Computed values

CaY in P3m1 by r²SCAN => mean Bader atomic volume of calcium 29.7 Å3, mean Bader atomic volume of yttrium 45.8 Å3
Ca2Ti2SnO8 in C2/m, no. 12 by HSE06 => calculated bandgap 4.68 eV
Mg3Nb6O11 in P-3m1, no. 164 by r²SCAN => occupation n_4d per Nb atom 3.3, occupied Nb 4d band centre relative to the VBM -3.25 eV, occupation n_2p per O atom 5.1, occupied O 2p band centre relative to the VBM -5.34 eV
Tl2SrCdCl6 in R-3 by HSE06 => calculated min. direct gap 5.24 eV, calculated electronic band gap E_g with SOC included 4.93 eV, calculated minimum direct band gap with spin-orbit coupling 4.94 eV
NaInWF6 in P-31c, no. 163 by r²SCAN+U => sodium electric field gradient (V_zz) 0.38 ×10²¹ V/m², EFG asymmetry (Na) 0.00, magnitude of the Na quadrupole coupling constant 0.943 MHz, highest-frequency Na NQR line 0.472 MHz, indium electric field gradient (V_zz) -1.50 ×10²¹ V/m², EFG asymmetry (In) 0.00
CaPtCd in Pnma by r²SCAN => occupation n_5d per Pt atom 9.5, occupied Pt 5d band centre relative to E_F -2.83 eV, occupation n_4d per Cd atom 10, occupied Cd 4d band centre relative to E_F -9.02 eV
Mg2Ag3Ga in P2/m, no. 10 by r²SCAN => Ag–Ga nearest-neighbor distance 2.74 angstrom, Mg–Ag nearest-neighbor distance 2.81 angstrom
Rb3MnH8 in P63mc, no. 186 by r²SCAN shifted to the HSE06 gap => refractive index perpendicular to the c axis at 589 nm 1.72, index of refraction for c-polarized light (589 nm) 1.73
La5Re2O12 in C2/m, no. 12 by r²SCAN => mean Bader atomic volume of lanthanum 18.9 Å3, mean Bader atomic volume of rhenium 10.6 Å3, mean Bader atomic volume of oxygen 14.4 Å3
SrAu6Bi2 in Immm, no. 71 by r²SCAN => plasma energy 4.18 eV, √⟨v_F²⟩ 6.57 ×10⁵ m/s, ρλ 20.1 ×10⁻¹⁶ Ω m², smallest intraband plasma frequency 3.55 eV, max. plasma freq. 4.84 eV, figure of merit ρλ along the optimal transport axis 16.5 ×10⁻¹⁶ Ω m²
Rb2PbThSe4 in P2/m, no. 10 by r²SCAN => E_g (r2SCAN, no SOC) 1.98 eV
CoNi9Pt2 in P4/mmm, no. 123 by r²SCAN => V/N 11.5 Å^3/atom